First-principles data

compound & space group & case & observed & functional & calculated band-gap energy [eV] \\
\hline
Co1 Mn1 Si1 Zr1 & F$\bar{4}$3m, cubic & - & - & r²SCAN+rVV10 & 0.50 \\
Ag2 In1 Mg3 & P4/mmm, tetragonal & - & - & SG4 & 0.00 \\
K1 Li1 O1 & R3m, rhombohedral & - & - & HSEsol & 3.25 \\
Ag1 As1 O3 & C2/m, monoclinic & - & - & r²SCAN50 & 5.23 \\
Pb1 Si3 & C2/m, monoclinic & in the GeSi$_{3}$ lattice & - & LDA & 0.00 \\
Mg2Sn2PAs3 & C2 & - & - & PBEsol0 & 1.95 \\
Cs1 La1 Se2 & R$\bar{3}$m, rhombohedral & - & - & r2SCAN & 2.54 \\
hexagonal WSi$_{2}$ & P6$_{2}$22, hexagonal & - & WSi2 (hexagonal, P6222): band gap 0.4 eV (film, resistivity vs temperature) & HSE06 & 0.42 \\
Rh2GeSb & Pmc21 & - & - & r2SCAN & 0.00 \\
Rb1 Rh1 Se2 & R$\bar{3}$m, rhombohedral & - & - & MN15 & 3.14 \\
Al1 Cu1 Ir1 Zr1 & F$\bar{4}$3m, cubic & - & - & r2SCAN & 0.00 \\
Ba3 Se2 Te1 & P$\bar{3}$m1, trigonal & - & - & B3LYP+SOC & 2.60 \\